Simulation summary

HfTeSe₄ (space group #10), ultrathin sheet, 4L by LAK (remark: doubtful) -> harmonic average of the effective mass of holes over crystal directions 0.253 m_e
cesium bromide (CsBr₃) (space group #62), (010) slab, film thickness 6.5 Å by r2SCAN -> mean NN distance 2.829 Å, slab thickness between the outermost nuclei 3.604 Å, smallest interatomic separation 2.527 Å
cubic BaSnO3 (space group Pm-3m), Ca substituting for Sn, 1 in 8 by HSE06 (remark: doubtful) -> cell spin magnetic moment 0.500 μB, maximum site-projected spin moment 0.047 μB
CuGePSe (space group #160), substitutional antimony impurity at the selenium site, site fraction 1/13 by vdW-DF3-opt2 (remark: doubtful: it includes the strain energy of another functional's geometry) -> energy of substitution 1.32 eV
Cs2FeF6 (space group P-3m1) by r2SCAN -> average DOS within approximately ±0.2 eV of the Fermi level 0.607 states/eV per atom, spin polarization near the Fermi level 100 %, maximum site-projected spin moment 3.389 μB
Ta₂Pd intermetallic (space group #69), (110) slab, film thickness 13.8 Å by PBEsol -> work function Φ 4.33 eV
TiNbMn₄ intermetallic (space group #164) by MS1 (remark: doubtful: it includes the strain energy of another functional's geometry) -> E_form -0.05 eV atom⁻¹
Cu₅Al₄ intermetallic (space group #139), (110) slab, film thickness 11.1 Å by PET-MAD-S 1.6 (machine-learned potential) -> surface energy 1.45 J/m^2
NbWMo2Co12 (space group Imm2), neutral Mo-on-Co antisite (site 1 of 6), 32-atom cell by r2SCAN -> mean radial displacement of the defect's first coordination shell (positive outward) 0.051 Å, maximum host-atom displacement Δr_max 0.114 Å
ordered Al₁.₂₅Ga₀.₇₅GeO₅ (space group #1) by r2SCAN -> density 4.238 g cm⁻³, mean NN distance 1.789 Å, lattice parameter a 5.753 Å, unit cell dimension b 7.997 Å, c 8.130 Å, average distance between Ga and its 5 nearest neighbours 1.956 Å
BeGeN₂(010) slab (space group #33), film thickness 8.9 Å by r2SCAN -> surface energy 2.13 J/m^2
Y₂PtGa₈ intermetallic (space group #123), neutral gallium-site vacancy (site 2 of 3), simulation box of 33 atoms by LDA -> average DOS within approximately ±0.4 eV of the Fermi level 0.347 states/eV per atom
Co₂AgCu₂ intermetallic (space group #156), substitutional lithium impurity at the silver site (site 2 of 2), 16.7% Li-doped by PBEsol -> average DOS within approximately ±0.4 eV of the Fermi level 0.724 states/eV per atom, spin polarization near the Fermi level -49.62 %, cell spin magnetic moment 18.93 μB, maximum site-projected spin moment 1.635 μB
TaCu₂Al intermetallic (space group #123), (110) slab, film thickness 6.1 Å by PET-OMat-S (machine-learned potential) -> surface energy 1.77 J/m^2
BaFe₂Al₉ intermetallic (space group #191), neutral iron-site vacancy, 24-atom supercell, elemental reference states by MACE-MPA-0 (machine-learned potential) -> formation enthalpy 1.62 eV
Zr₆NO₂ (space group #58) by PBEsol -> incompressibility 171 GPa
In₂SnTeO₈(010) slab (space group #65), film thickness 10.5 Å by HSE06 -> EA 5.72 eV
HfZr3Ti4As4 (space group Amm2) by PET-OMAD-S (machine-learned potential) -> highest phonon frequency at q = 0 for the cell used in the calculation 328.1 cm⁻¹, mixing energy relative to ZrTiAs and HfTiAs in the I4/mmm structure 0.067 meV per atom
titanium gallium carbide (Ti₃GaC) (space group #166), substitutional germanium impurity at the gallium site, site fraction 1/7 by PBEsol -> energy of substitution -0.02 eV
Pb₆SeS₅ (space group #189) by HSE06 -> mean atomic volume 27.4 Å3/atom
tin mercury selenide (Sn₅HgSe₆) (space group #12), substitutional silver impurity at the tin site (site 1 of 3), site fraction 1/15 by r2SCAN -> average DOS within approximately ±0.4 eV of the Fermi level 0.265 states/eV per atom
TlSe-type In₀.₅Ga₀.₅Te, substitutional tantalum impurity at the indium site, site fraction 1/8 by r2SCAN (remark: doubtful: the cell's symmetry or starting geometry may have kept it from a lower structure) -> average nearest-neighbor distance at the 10-coordinate dopant site 3.249 Å, ΔV_atom/V_atom -5.384 %
FeIrPt₆ intermetallic (space group #139), (100) slab, film thickness 7.7 Å by HISS -> computed VBM–CBM gap 0.00 eV
CaRhBi intermetallic (space group #62), (100) slab, film thickness 14.6 Å by HSEsol -> computed VBM–CBM gap 0.00 eV